Calculated properties

formula  space group  method  remark  mixing energy relative to MgCd3S4 and MgHg3S4 in the P-4m2 structure [meV/atom]
MgCdHg2S4  #115  r²SCAN50  doubtful: it includes the strain energy of another functional's geometry  -0.036